formula & space group & case & theory & ε$_{zz}$ (z normal to the (0001) plane) [%] \\
\hline
rhombohedral CrFe$_3$O$_6$ & R3 & +1% biaxial strain in the (0001) plane & PBE & -0.903 \\